Computed values

formula; space group; system; functional; solution energy of Ge [eV]; solution enthalpy ΔH_sol of Ge at the solid solubility limit [eV]; ΔV per Ge atom [Å3]
Hf4N3; R3m; dilute Ge solute; r2SCAN; 1.16; 2.66; 2.5